Calculated properties

We ran r²SCAN on Th₂ScNi₂ (P4/mbm, no. 127) and found that its field gradient Vzz (Th) is -12.1 ×10²¹ V/m², its field gradient's asymmetry (Th) is 0.04, its quadrupole coupling size (Th) is 909 MHz, its highest NQR line (Th) is 273 MHz, its field gradient Vzz (Sc) is 0.38 ×10²¹ V/m² and its field gradient's asymmetry (Sc) is 0.00.
When V2Ni21B6 (Fm-3m) is calculated with r²SCAN, the field gradient Vzz (V) is 0.00 ×10²¹ V/m², the field gradient Vzz (B) is 0.31 ×10²¹ V/m², the field gradient's asymmetry (B) is 0.00, the quadrupole coupling size (B) is 0.302 MHz and the highest NQR line (B) is 0.151 MHz.
We ran r²SCAN+rVV10 on Bi₂Se₃ (R3̄c, no. 167) and found that its field gradient Vzz (Bi) is -0.26 ×10²¹ V/m², its field gradient's asymmetry (Bi) is 0.00, its quadrupole coupling size (Bi) is 2.64 MHz, its highest NQR line (Bi) is 0.439 MHz, its field gradient Vzz (Se) is -15.1 ×10²¹ V/m² and its field gradient's asymmetry (Se) is 0.16.
We ran r²SCAN on MgZn₄Al (F4̄3m, no. 216) and found that its field gradient Vzz (Mg) is 0.00 ×10²¹ V/m², its field gradient Vzz (Zn) is -2.00 ×10²¹ V/m², its field gradient's asymmetry (Zn) is 0.00, its quadrupole coupling size (Zn) is 5.90 MHz, its highest NQR line (Zn) is 1.77 MHz and its field gradient Vzz (Al) is 0.00 ×10²¹ V/m².
We ran r²SCAN on WP2 (C2/m) and found that its field gradient Vzz (W) is 17.8 ×10²¹ V/m² and its field gradient's asymmetry (W) is 0.31.
We ran r²SCAN on ordered In₀.₄Ga₀.₆ (Fdd2, no. 43) and found that its field gradient Vzz (In) is 4.54 ×10²¹ V/m², its field gradient's asymmetry (In) is 0.72, its quadrupole coupling size (In) is 84.8 MHz and its highest NQR line (In) is 13.5 MHz.
When CoNb2(P2O7)3 (P21/c) is calculated with r²SCAN+U, the field gradient Vzz (Co) is 9.62 ×10²¹ V/m², the field gradient's asymmetry (Co) is 0.16, the quadrupole coupling size (Co) is 97.7 MHz, the highest NQR line (Co) is 20.9 MHz, the field gradient Vzz (Nb) is -2.28 ×10²¹ V/m² and the field gradient's asymmetry (Nb) is 0.82.
When Mn₆Si₂B (P6̄2m, no. 189) is calculated with r²SCAN, the field gradient Vzz (Si) is 3.25 ×10²¹ V/m², the field gradient's asymmetry (Si) is 0.00, the field gradient Vzz (B) is -0.53 ×10²¹ V/m², the field gradient's asymmetry (B) is 0.00, the quadrupole coupling size (B) is 0.515 MHz and the highest NQR line (B) is 0.258 MHz.
When Ru3PdGa4 (Pmmm) is calculated with r²SCAN, the field gradient Vzz (Pd) is 4.88 ×10²¹ V/m², the field gradient's asymmetry (Pd) is 0.50, the quadrupole coupling size (Pd) is 77.8 MHz and the highest NQR line (Pd) is 22.3 MHz.
We ran r²SCAN on NbAu₃Zn₂ (P4/mmm, no. 123) and found that its field gradient Vzz (Nb) is 6.18 ×10²¹ V/m², its field gradient's asymmetry (Nb) is 0.00, its quadrupole coupling size (Nb) is 47.9 MHz, its highest NQR line (Nb) is 7.98 MHz, its field gradient Vzz (Zn) is -0.63 ×10²¹ V/m² and its field gradient's asymmetry (Zn) is 0.00.
We ran r²SCAN on Ca₂Pd₃Ga₂ (C2/m, no. 12) and found that its field gradient Vzz (Ca) is 2.07 ×10²¹ V/m², its field gradient's asymmetry (Ca) is 0.03, its quadrupole coupling size (Ca) is 2.04 MHz, its highest NQR line (Ca) is 0.438 MHz, its field gradient Vzz (Ga) is 5.60 ×10²¹ V/m² and its field gradient's asymmetry (Ga) is 0.29.
We ran r²SCAN on SrPd2Ag (R-3m) and found that its field gradient Vzz (Pd) is -10.3 ×10²¹ V/m², its field gradient's asymmetry (Pd) is 0.29, its quadrupole coupling size (Pd) is 165 MHz and its highest NQR line (Pd) is 48.6 MHz.